{"compound": "bare (0001)-oriented ruthenium surface", "system": "ordered monolayer of the phosphonic acid C4H11O3P (R-PO(OH)2 → RPO3H* + ½ H2, R = butyl), 3.17 molecules/nm², 1 per cell", "method": "optB88-vdW on rev-vdW-DF2 geometries", "remark": "not checked against measurements; noisy by about 0.05 eV", "bare-substrate work function [eV]": 5.32}
{"compound": "β-Si3N4(0001) with 6.0 NH2 and 6.0 NH per nm²", "system": "reaction N-H* + SiH4 → N-SiH3* + H2 (first ligand exchange), 1.50 nm² cell", "method": "rev-vdW-DF2//r²SCAN+rVV10", "remark": "not checked against measurements", "energy of adsorption before reaction, with negative values for bound states [eV]": -0.18, "ΔE_rxn from the separated reactants to the separated products [eV]": -0.55, "energy of the adsorbed products relative to the separated reactants, before desorption [eV]": -0.61, "E_des of the gaseous product [eV]": 0.06}
{"compound": "sublimation Ga2(C4H11N2)2(Me)4(s) → Ga2(C4H11N2)2(Me)4(g) (C4H11N2 has SMILES CC(C)(C)N[NH-])", "system": "molecular crystal, space group Pca21, 4 formula units per primitive cell, an ordered model of a disordered crystal", "method": "PBE0-D4//rev-vdW-DF2", "remark": "the same calculation in rev-vdW-DF2 missed its lab check on differences between like compounds", "E_sub (no ZPE or thermal corrections) [kJ mol⁻¹]": 108.3, "estimated sublimation enthalpy ΔH_sub at 298 K (static ΔE_sub − 2RT) [kJ mol⁻¹]": 103.3, "DFT-D4 dispersion term in the electronic sublimation energy [kJ mol⁻¹]": 124.6}
{"compound": "gas-phase reaction HfF4(NMe3) → HfF4 + NMe3", "method": "a collision-limit estimate on ωB97M-V//PBE0-D3(BJ)", "remark": "not checked against measurements", "log10 of an upper bound on the high-pressure rate constant in s⁻¹ at 200 °C": 5.3, "log10 of an upper bound on the high-pressure rate constant in s⁻¹ at 300 °C": 7.6, "log10 of an upper bound on the high-pressure rate constant in s⁻¹ at 400 °C": 9.1}
{"compound": "dissociative electron attachment to gas-phase SiN producing Si⁻ and N", "system": "parent molecule: silicon mononitride", "method": "B2GP-PLYP-D3(BJ)//ωB97X-D3(BJ)", "remark": "not checked against measurements", "minimum energy thermochemically required for the reaction at 0 K [eV]": 3.02}
{"compound": "NH3 on unpassivated, bare Rh(111)", "system": "molecular adsorption, coverage 1.01 nm⁻²", "method": "RPBE", "remark": "the same calculation in r2SCAN+rVV10 missed its lab check", "adsorption energy, negative when adsorption is favourable [eV]": -0.62}
{"compound": "H-covered Ge(110)", "system": "reaction BCl3(g) + H* → BCl2* + HCl(g) (exchange with a surface group; the two bonds swap partners) at a surface Ge atom, 1.36 nm² cell", "method": "transition-state theory on r²SCAN+rVV10", "remark": "not checked against measurements", "log10 of the reaction rate per free site in s⁻¹ from the gas at 1 Torr and 300 °C": -10.4, "log10 of the reaction rate per free site in s⁻¹ from the gas at 1 Torr and 400 °C": -8.5, "log10 of the reaction rate per free site in s⁻¹ from the gas at 1 Torr and 500 °C": -7.1, "log10[k(300 °C)/s⁻¹], starting from the adsorbed state": -2.0, "log10[k(400 °C)/s⁻¹], starting from the adsorbed state": 0.1, "log10[k(500 °C)/s⁻¹], starting from the adsorbed state": 1.7}
{"compound": "single Ca atom on free-standing ML h-BN with an B-rich 5-7 tilt grain boundary (B-B bonds, misorientation 21.8°)", "system": "at its adsorption site for approach from above, sheet supercell of 96 atoms", "method": "HSE06+rVV10 on r²SCAN+rVV10 geometries", "remark": "the cell has a second, opposite boundary", "energy of the highest occupied state referenced to the atom-side vacuum level [eV]": -3.60, "LUMO energy relative to the vacuum level on the atom's side [eV]": -2.35}